Calculated properties

Q: What does r2SCAN give for an O atom (bonded to 2 In and 1 Ga at 1.79 to 2.12 Å) in amorphous In-Ga mixed oxide with a molar In-to-Ga ratio of 3:1 (defect-free, melt-quenched sample 2) (remark: such values missed their lab check; a learned potential made the glass)?
A: The quadrupole coupling C_Q of ¹⁷O is 4.57 MHz and the field-gradient asymmetry η is 0.54.

Task: estimate the r2SCAN result for an O atom (bonded to 1 In, 1 Ga and 2 Zn; to 1 Ga and 2 Zn without the defect; 2.80 Å from the defect) at interstitial H (charge -1; as a hydroxyl; nearest metals Zn at 2.4 Å, In at 2.5 Å, Zn at 2.7 Å, Zn at 2.7 Å and In at 2.9 Å) in amorphous indium gallium zinc oxide with an atomic ratio of In:Ga:Zn = 2:1:2 (remark: such values missed their lab check; a learned potential made the glass; metals trap two of the electrons, and in HSE06 such forms are almost never as stable as charge +1; includes a lasting rearrangement of the glass; the sign means little, as η is near 1).
Answer: quadrupole coupling C_Q of ¹⁷O -2.81 MHz and field-gradient asymmetry η 0.93

Q: What does r2SCAN give for an O atom (bonded to 1 In and 2 Ga at 1.81 to 2.38 Å) in amorphous indium gallium zinc oxide with an atomic ratio of In:Ga:Zn = 1:1:2 (defect-free, melt-quenched sample 2) (remark: such values missed their lab check; a learned potential made the glass)?
A: The quadrupole coupling C_Q of ¹⁷O is 4.55 MHz and the field-gradient asymmetry η is 0.78.

Q: What does HSE06 on r2SCAN geometries give for an O atom (bonded to 2 Ga and 1 Zn at 1.82 to 2.01 Å) in amorphous InGaZnO₄ with a low mass density of 5.53 g cm⁻³ (defect-free, melt-quenched sample 7) (remark: such values missed their lab check; a learned potential made the glass)?
A: The quadrupole coupling C_Q of ¹⁷O is 5.94 MHz.

Q: What does r2SCAN give for an O atom (bonded to 3 In and 1 Ga; 3.79 Å from the defect) at an O vacancy holding two H (charge +2; as one H on metal and a hydroxyl; the missing O was bonded to 3 In and 1 Zn; nearest metals Zn at 1.8 Å, In at 2.1 Å, In at 2.4 Å, In at 2.4 Å and Ga at 3.8 Å) in amorphous indium gallium zinc oxide with an atomic ratio of In:Ga:Zn = 2:1:1 (remark: such values missed their lab check; a learned potential made the glass; the sign means little, as η is near 1)?
A: The quadrupole coupling C_Q of ¹⁷O is 1.35 MHz and the field-gradient asymmetry η is 0.95.

Task: estimate the r2SCAN result for an O atom (of a hydroxyl; neighbours Ga at 1.91 Å (which has 5 O), In at 2.32 Å (6 O); H at 0.973 Å; 0.97 Å from the defect) at interstitial H (charge +1; as a hydroxyl; nearest metals Ga at 2.4 Å, In at 2.7 Å, Ga at 2.8 Å, Ga at 3.0 Å and In at 3.2 Å) in amorphous In-Ga mixed oxide with a molar In-to-Ga ratio of 2:1 (remark: such values missed their lab check; a learned potential made the glass).
Answer: quadrupole coupling C_Q of ¹⁷O 7.31 MHz and field-gradient asymmetry η 0.67

Q: What does LAK on r2SCAN geometries give for an O atom (bonded to 1 Ga and 2 Zn; 3.43 Å from the defect) at an O vacancy holding two H (charge +2; as one H on metal and a hydroxyl; the missing O was bonded to 1 Ga and 3 Zn; nearest metals Ga at 1.9 Å, Zn at 1.9 Å, Zn at 2.1 Å, Zn at 2.8 Å and Zn at 3.3 Å) in amorphous Ga-Zn mixed oxide with a molar Ga-to-Zn ratio of 1:2 (remark: such values missed their lab check; a learned potential made the glass; the sign means little, as η is near 1)?
A: The quadrupole coupling C_Q of ¹⁷O is -4.01 MHz.

Task: estimate the LAK on r2SCAN geometries result for an O atom (bonded to 3 In and 1 Zn at 2.12 to 2.28 Å) in amorphous indium gallium zinc oxide with an atomic ratio of In:Ga:Zn = 10:1:1 (defect-free, melt-quenched sample 3) (remark: such values missed their lab check; a learned potential made the glass).
Answer: quadrupole coupling C_Q of ¹⁷O -1.76 MHz

Q: What does HSE06 on r2SCAN geometries give for an O atom (bonded to 4 In; to 3 In without the defect; 3.86 Å from the defect) at an O vacancy holding two H (charge +2; as one H on metal and a hydroxyl; the missing O was bonded to 2 In and 1 Zn; nearest metals In at 2.0 Å, In at 2.1 Å, Zn at 2.3 Å, In at 3.2 Å and Zn at 3.3 Å) in amorphous In-Ga-Zn oxide (In:Ga:Zn = 5:1:3) (remark: such values missed their lab check; a learned potential made the glass)?
A: The quadrupole coupling C_Q of ¹⁷O is 2.19 MHz.

Task: estimate the HSE06 on r2SCAN geometries result for an O atom (bonded to 1 In, 1 Ga and 1 Zn; 3.77 Å from the defect) at an O vacancy (charge 0; the missing O was bonded to 2 In, 1 Ga and 1 Zn; nearest metals In at 1.8 Å, In at 1.9 Å, Ga at 2.2 Å, Zn at 2.5 Å and Ga at 3.6 Å) in amorphous indium gallium zinc oxide with an atomic ratio of In:Ga:Zn = 1:3:2 (remark: such values missed their lab check; a learned potential made the glass).
Answer: quadrupole coupling C_Q of ¹⁷O 5.58 MHz

Task: estimate the LAK on r2SCAN geometries result for an O atom (bonded to 1 In and 2 Zn; 3.60 Å from the defect) at interstitial H (charge -1; as a hydroxyl; nearest metals In at 2.7 Å, In at 2.8 Å, In at 2.9 Å, Ga at 2.9 Å and Zn at 3.1 Å) in amorphous indium gallium zinc oxide with an atomic ratio of In:Ga:Zn = 3:1:1 (remark: such values missed their lab check; a learned potential made the glass; it may ionize in a larger cell; metals trap two of the electrons, and in HSE06 such forms are almost never as stable as charge +1; includes a lasting rearrangement of the glass).
Answer: quadrupole coupling C_Q of ¹⁷O 4.65 MHz

Q: What does HSE06 on r2SCAN geometries give for an O atom (of a hydroxyl; neighbours Ga at 1.85 Å (which has 4 O), Zn at 2.18 Å (5 O); H at 0.972 Å; 0.97 Å from the defect) at interstitial H (charge +1; as a hydroxyl; nearest metals Ga at 2.4 Å, Zn at 2.5 Å, Ga at 3.1 Å, In at 3.2 Å and Zn at 3.7 Å) in amorphous indium gallium zinc oxide with an atomic ratio of In:Ga:Zn = 3:2:1 (remark: such values missed their lab check; a learned potential made the glass; the sign means little, as η is near 1)?
A: The quadrupole coupling C_Q of ¹⁷O is -6.68 MHz and the field-gradient asymmetry η is 0.93.

Task: estimate the r2SCAN with semicore states result for an O atom (bonded to 3 In at 2.08 to 2.20 Å) (the lower in coupling of 2 such) in In₂O₃ in the amorphous phase (defect-free, melt-quenched sample 1) (remark: such values missed their lab check; a learned potential made the glass).
Answer: quadrupole coupling C_Q of ¹⁷O 2.81 MHz

Q: What does r2SCAN give for an O atom (bonded to 3 Ga; 2.38 Å from the defect) at interstitial H (charge -1; as H on metal; nearest metals Ga at 1.7 Å, Ga at 2.0 Å, Ga at 2.2 Å, Ga at 2.7 Å and Ga at 2.9 Å) in amorphous Ga-Zn mixed oxide with a molar Ga-to-Zn ratio of 5:1 (remark: such values missed their lab check; a learned potential made the glass; usually not the lowest form at this charge)?
A: The quadrupole coupling C_Q of ¹⁷O is 6.12 MHz and the field-gradient asymmetry η is 0.13.

Q: What does LAK on r2SCAN geometries give for an O atom (bonded to 2 In and 2 Ga; 2.69 Å from the defect) at an O vacancy (charge 0; the missing O was bonded to 1 In and 3 Ga; nearest metals Ga at 1.3 Å, In at 2.2 Å, Ga at 2.4 Å, Ga at 3.0 Å and In at 3.5 Å) in amorphous In-Ga mixed oxide with a molar In-to-Ga ratio of 1:5 (remark: such values missed their lab check; a learned potential made the glass)?
A: The quadrupole coupling C_Q of ¹⁷O is -3.41 MHz.

Q: What does r2SCAN give for an O atom (bonded to 2 In and 1 Ga; 2.90 Å from the defect) at an O vacancy holding two H (charge +2; as one H on metal and a hydroxyl; the missing O was bonded to 2 In and 1 Ga; nearest metals Ga at 1.9 Å, In at 2.3 Å, In at 2.3 Å, Ga at 3.6 Å and In at 3.7 Å) in amorphous In-Ga mixed oxide with a molar In-to-Ga ratio of 1:1 (remark: such values missed their lab check; a learned potential made the glass)?
A: The quadrupole coupling C_Q of ¹⁷O is 4.87 MHz and the field-gradient asymmetry η is 0.39.

Q: What does r2SCAN give for an O atom (bonded to 2 In and 1 Ga; 3.59 Å from the defect) at interstitial H (charge -1; as a hydroxyl; nearest metals Ga at 2.3 Å, In at 2.4 Å, In at 2.6 Å, Zn at 2.7 Å and In at 2.7 Å) in amorphous indium gallium zinc oxide with an atomic ratio of In:Ga:Zn = 4:1:1 (remark: such values missed their lab check; a learned potential made the glass; metals trap two of the electrons, and in HSE06 such forms are almost never as stable as charge +1)?
A: The quadrupole coupling C_Q of ¹⁷O is 5.49 MHz and the field-gradient asymmetry η is 0.48.

Q: What does HSE06 on r2SCAN geometries give for an O atom (bonded to 3 In and 1 Zn; 2.76 Å from the defect) at interstitial H (charge -1; as a hydroxyl; nearest metals Zn at 2.5 Å, In at 2.5 Å, In at 2.5 Å, In at 2.7 Å and Zn at 2.9 Å) in amorphous In-Ga-Zn oxide (In:Ga:Zn = 4:2:3) (remark: such values missed their lab check; a learned potential made the glass; it may ionize in a larger cell; metals trap two of the electrons, and in HSE06 such forms are almost never as stable as charge +1; the sign means little, as η is near 1)?
A: The quadrupole coupling C_Q of ¹⁷O is -1.75 MHz.

Q: What does HSE06 on r2SCAN geometries give for an O atom (bonded to 4 In; 3.05 Å from the defect) at interstitial H (charge -1; as a hydroxyl; nearest metals In at 2.3 Å, In at 2.4 Å, In at 2.4 Å, In at 2.8 Å and In at 2.9 Å) in amorphous indium gallium zinc oxide with an atomic ratio of In:Ga:Zn = 3:1:2 (remark: such values missed their lab check; a learned potential made the glass; it may ionize in a larger cell; metals trap two of the electrons, and in HSE06 such forms are almost never as stable as charge +1)?
A: The quadrupole coupling C_Q of ¹⁷O is 2.03 MHz.

Task: estimate the LAK on r2SCAN geometries result for an O atom (bonded to 1 In and 2 Ga; 3.08 Å from the defect) at interstitial H (charge -1; as a hydroxyl; nearest metals Ga at 2.3 Å, Ga at 2.6 Å, Ga at 2.7 Å, In at 2.8 Å and Ga at 3.1 Å) in amorphous In-Ga oxide (In:Ga = 1:2) (remark: such values missed their lab check; a learned potential made the glass; metals trap two of the electrons, and in HSE06 such forms are almost never as stable as charge +1; includes a lasting rearrangement of the glass).
Answer: quadrupole coupling C_Q of ¹⁷O 4.72 MHz

Task: estimate the HSE06 on r2SCAN geometries result for an O atom (bonded to 1 In and 3 Zn; 2.52 Å from the defect) at an O vacancy holding two H (charge 0; as two H on metals; the missing O was bonded to 3 In; nearest metals In at 2.0 Å, In at 2.3 Å, In at 2.8 Å, Zn at 3.5 Å and Zn at 3.6 Å) in amorphous In-Zn mixed oxide with a molar In-to-Zn ratio of 1:5 (remark: such values missed their lab check; a learned potential made the glass).
Answer: quadrupole coupling C_Q of ¹⁷O -2.21 MHz

Q: What does r2SCAN give for an O atom (bonded to 4 Zn; to 1 In and 4 Zn without the defect; 2.71 Å from the defect) at interstitial H (charge -1; as H on metal; nearest metals Zn at 1.7 Å, Zn at 1.8 Å, In at 2.7 Å, Zn at 2.7 Å and Zn at 2.9 Å) in amorphous In-Zn mixed oxide with a molar In-to-Zn ratio of 1:3 (remark: such values missed their lab check; a learned potential made the glass; usually not the lowest form at this charge)?
A: The quadrupole coupling C_Q of ¹⁷O is 3.74 MHz and the field-gradient asymmetry η is 0.58.

Q: What does LAK on r2SCAN geometries give for an O atom (bonded to 4 In; 3.04 Å from the defect) at interstitial H (charge -1; as H on metal; nearest metals Zn at 1.9 Å, In at 1.9 Å, In at 2.1 Å, In at 3.2 Å and In at 3.3 Å) in amorphous In-Ga-Zn oxide (In:Ga:Zn = 2:2:1) (remark: such values missed their lab check; a learned potential made the glass; usually not the lowest form at this charge)?
A: The quadrupole coupling C_Q of ¹⁷O is 1.37 MHz.

Task: estimate the LAK on r2SCAN geometries result for an O atom (bonded to 2 In and 1 Zn; to 3 In and 1 Zn without the defect; 3.18 Å from the defect) at an O vacancy holding one H (charge +1; as H on metal; the missing O was bonded to 3 In and 1 Zn; nearest metals Zn at 2.1 Å, In at 2.1 Å, In at 2.6 Å, In at 3.1 Å and In at 3.2 Å) in amorphous In-Zn mixed oxide with a molar In-to-Zn ratio of 1:2 (remark: such values missed their lab check; a learned potential made the glass).
Answer: quadrupole coupling C_Q of ¹⁷O 4.13 MHz

Q: What does HSE06 on r2SCAN geometries give for an O atom (bonded to 3 Ga; 2.33 Å from the defect) at an O vacancy (charge +2; the missing O was bonded to 3 Ga; nearest metals Ga at 2.4 Å, Ga at 2.5 Å, Ga at 2.6 Å, Ga at 3.5 Å and Ga at 3.5 Å) in Ga₂O₃ in the amorphous phase (remark: such values missed their lab check; a learned potential made the glass; includes a lasting rearrangement of the glass)?
A: The quadrupole coupling C_Q of ¹⁷O is 3.96 MHz.

Task: estimate the r2SCAN result for an O atom (bonded to 2 In and 2 Zn at 1.92 to 2.49 Å) in amorphous In-Zn mixed oxide with a molar In-to-Zn ratio of 1:1 (defect-free, melt-quenched sample 3) (remark: such values missed their lab check; a learned potential made the glass).
Answer: quadrupole coupling C_Q of ¹⁷O 1.52 MHz and field-gradient asymmetry η 0.50

Task: estimate the HSE06 on r2SCAN geometries result for an O atom (bonded to 4 In; 3.67 Å from the defect) at interstitial H (charge -1; as a hydroxyl; nearest metals Zn at 2.4 Å, Zn at 2.5 Å, In at 2.5 Å, Zn at 2.5 Å and In at 2.9 Å) in amorphous indium gallium zinc oxide with an atomic ratio of In:Ga:Zn = 5:1:6 (remark: such values missed their lab check; a learned potential made the glass; metals trap two of the electrons, and in HSE06 such forms are almost never as stable as charge +1; includes a lasting rearrangement of the glass).
Answer: quadrupole coupling C_Q of ¹⁷O -1.97 MHz

Q: What does r2SCAN give for an O atom (bonded to 3 In; 3.29 Å from the defect) at an O vacancy (charge +2; the missing O was bonded to 1 In and 2 Ga; nearest metals Ga at 2.0 Å, In at 2.4 Å, Ga at 2.6 Å, Zn at 2.6 Å and In at 3.2 Å) in amorphous indium gallium zinc oxide with an atomic ratio of In:Ga:Zn = 1:2:1 (remark: such values missed their lab check; a learned potential made the glass; includes a lasting rearrangement of the glass)?
A: The quadrupole coupling C_Q of ¹⁷O is 4.76 MHz and the field-gradient asymmetry η is 0.45.